First-principles data

We ran TPSS on As<sub>C</sub> (site 4 of 4) in trigonal C<sub>4</sub>Ge<sub>2</sub>Si<sub>5</sub>Sn (P3m1, No. 156) (1 in every 12 substituted) (remark: doubtful: it includes the strain energy of another functional's geometry) and found that its ΔE<sub>sub</sub> is 0.44 eV. When Nb<sub>W</sub> in hexagonal Mo<sub>2</sub>N<sub>5</sub>TaW<sub>2</sub> (P-6m2, No. 187) (1 in every 8 substituted) is calculated with DFT-r2SCAN (remark: doubtful: the cells may differ in a second way, such as a distortion that only some of them made, so their differences needn't come from the stated change), the ΔE<sub>sub</sub> is -2.58 eV. When Si substituting for Al in InGaAlN3 (P3m1) (1 in 4) is calculated with MACE-MPA-0 (machine-learned potential), the ΔE<sub>sub</sub> is 0.80 eV. When Bi<sub>Sn</sub> in monoclinic NbSnTe<sub>4</sub> (P2/m, No. 10) (1 in every 4 substituted) is calculated with DFT (LDA) (remark: doubtful: it includes the strain energy of another functional's geometry), the ΔE<sub>sub</sub> is 0.29 eV. We ran optB88-vdW on Cl substituting for S (next to 2 Pd and 1 Pt) in PtPdTe2S2 (Pm) (1 in 8) (remark: doubtful: it includes the strain energy of another functional's geometry) and found that its ΔE<sub>sub</sub> is -0.28 eV. When Sb<sub>Sn</sub> (site 3 of 3) in trigonal S<sub>2</sub>Se<sub>4</sub>Sn<sub>3</sub> (P3m1, No. 156) (1 in every 12 substituted) is calculated with PET-OMat-S+D3(BJ) (machine-learned potential), the ΔE<sub>sub</sub> is 0.68 eV. When Ti<sub>Cr</sub> in cubic Laves phase Cr<sub>2</sub>Nb (1 in every 16 substituted) is calculated with PET-OMat-S (machine-learned potential), the ΔE<sub>sub</sub> is 0.01 eV. When P substituting for Si in zinc-blende SiGe (F-43m) (1 in 16) is calculated with DFT-PBE (remark: doubtful), the ΔE<sub>sub</sub> is 0.56 eV. When Ga<sub>Si</sub> in rhombohedral GeMg<sub>2</sub>O<sub>6</sub>Si (R3, No. 146) (1 in every 4 substituted) is calculated with DFT-r2SCAN (remark: doubtful), the ΔE<sub>sub</sub> is 5.14 eV. We ran DFT-PBE on Si<sub>In</sub> in indium antimonide (1 in every 16 substituted) (remark: doubtful) and found that its ΔE<sub>sub</sub> is 0.97 eV. When Hf<sub>Zr</sub> in zirconium carbosulfide MAX phase (P6<sub>3</sub>/mmc, No. 194) (1 in every 16 substituted) is calculated with DFT (LDA) (remark: doubtful: it includes the strain energy of another functional's geometry), the ΔE<sub>sub</sub> is 0.07 eV. When P<sub>N</sub> in hexagonal HfN<sub>2</sub>Ta (P-6m2, No. 187) (1 in every 18 substituted) is calculated with DFT-PBEsol, the ΔE<sub>sub</sub> is 3.92 eV. We ran PET-OMat-S (machine-learned potential) on Fe<sub>Sn</sub> in trigonal PtSe<sub>4</sub>Sn (P-3m1, No. 164) (1 in every 4 substituted) (remark: doubtful: it includes the strain energy of another functional's geometry) and found that its ΔE<sub>sub</sub> is 0.39 eV. When S<sub>F</sub> (next to 1 Hg) in tetragonal Cs<sub>2</sub>F<sub>4</sub>Hg (I4/mmm, No. 139) (at a (001) biaxial strain of -1.5% (ordered structure's axes), site fraction 1/20) is calculated with SevenNet-0 (machine-learned potential) (remark: doubtful: it relaxed to a cell whose proportions differ from the given one's by over 8%), the ΔE<sub>sub</sub> is 3.90 eV. When B<sub>C</sub> in trigonal CHfN<sub>2</sub>Zr<sub>2</sub> (P-3m1, No. 164) (1 in every 4 substituted) is calculated with MACE-MPA-0 (machine-learned potential), the ΔE<sub>sub</sub> is 0.86 eV. We ran PBE+D3 on Zn<sub>Al</sub> in tetragonal AlAs<sub>2</sub>Ga<sub>3</sub>Sb<sub>2</sub> (P-4m2, No. 115) (1 in every 4 substituted) (remark: doubtful: it includes the strain energy of another functional's geometry) and found that its ΔE<sub>sub</sub> is 0.36 eV. We ran DFT-r2SCAN on Ge<sub>P</sub> (next to 4 Al) in tetragonal Al<sub>4</sub>GaP<sub>5</sub> (I-4, No. 82) (1 in every 15 substituted) (remark: doubtful: it includes the strain energy of another functional's geometry) and found that its ΔE<sub>sub</sub> is 2.83 eV. When vanadium substituting for Ge in orthorhombic GeO<sub>4</sub>Sn (Cmmm, No. 65) (1 in every 4 substituted) is calculated with DFT-r2SCAN, the ΔE<sub>sub</sub> is -2.62 eV. We ran DFT (LDA) on Bi<sub>Si</sub> (site 4 of 4) in monoclinic Ge<sub>5</sub>Si<sub>4</sub>Sn (Cm, No. 8) (1 in every 12 substituted) (remark: doubtful: it includes the strain energy of another functional's geometry) and found that its ΔE<sub>sub</sub> is 1.22 eV. We ran r2SCAN+SOC on Se substituting for S (5-fold site) in Ba2CuHgS4 (P4/mmm) (1 in 16) (remark: doubtful: it includes the strain energy of another functional's geometry) and found that its ΔE<sub>sub</sub> is 0.05 eV. When Si<sub>Ga</sub> (site 2 of 5) in monoclinic AlGa<sub>5</sub>N<sub>6</sub> (Cm, No. 8) (1 in every 20 substituted) is calculated with DFT-r2SCAN, the ΔE<sub>sub</sub> is 0.47 eV. We ran PET-OMat-S (machine-learned potential) on Si<sub>Ga</sub> (site 4 of 7) in triclinic As<sub>3</sub>Ga<sub>7</sub>PSb<sub>3</sub> (P1, No. 1) (1 in every 14 substituted) and found that its ΔE<sub>sub</sub> is 0.90 eV. We ran vdW-DF-C09 on Fe substituting for Mn in wolframite-type MnMoO4 (P2/c) (1 in 4) (remark: not the ground state; doubtful: it includes the strain energy of another functional's geometry) and found that its ΔE<sub>sub</sub> is 1.04 eV. We ran SevenNet-l3i5 (machine-learned potential) on Bi substituting for Sn in Hf2SnSiO8 (I-4m2) (1 in 4) and found that its ΔE<sub>sub</sub> is 2.75 eV. We ran DFT-r2SCAN on In<sub>Sn</sub> (8-fold site) in orthorhombic Ba<sub>5</sub>Sn<sub>3</sub> (Fmmm, No. 69) (1 in every 12 substituted) (remark: doubtful: it includes the strain energy of another functional's geometry) and found that its ΔE<sub>sub</sub> is 1.01 eV. When Al substituting for Ge (site 2 of 2) in GeSi2N4 (Pm) (1 in 4) is calculated with MACE-MPA-0 (machine-learned potential), the ΔE<sub>sub</sub> is -1.73 eV. We ran SCAN on Na substituting for Ca in CaLa2S4 (I-42d) (1 in 4) (remark: doubtful: it includes the strain energy of another functional's geometry) and found that its ΔE<sub>sub</sub> is 3.42 eV. When Ti substituting for Ta in Ta2Nb3N5 (P-6m2) (1 in 8) is calculated with DFT-PBE, the ΔE<sub>sub</sub> is -0.51 eV. When P<sub>S</sub> (next to 1 Sn and 2 Zr) in orthorhombic S<sub>4</sub>SnZr (Imma, No. 74) (1 in every 16 substituted) is calculated with DFT-PBE, the ΔE<sub>sub</sub> is 2.07 eV. When Zn substituting for Hg (next to 3 S and 1 Te) in Hg3S2Te (P3m1) (1 in 12) is calculated with PET-OMat-S+D3(BJ) (machine-learned potential), the ΔE<sub>sub</sub> is -0.84 eV. When F<sub>N</sub> (next to 4 Hf, 1 Nb and 1 Zr) in orthorhombic Hf<sub>2</sub>N<sub>4</sub>NbZr (Cmmm, No. 65) (1 in every 16 substituted) is calculated with SevenNet-0 (machine-learned potential), the ΔE<sub>sub</sub> is -0.13 eV. When In<sub>Si</sub> (next to 1 Hf, 2 Si, 4 Ti and 2 Zr) in triclinic HfSi<sub>4</sub>Ti<sub>2</sub>Zr (P-1, No. 2) (1 in every 16 substituted) is calculated with DFT-r2SCAN, the ΔE<sub>sub</sub> is 1.84 eV.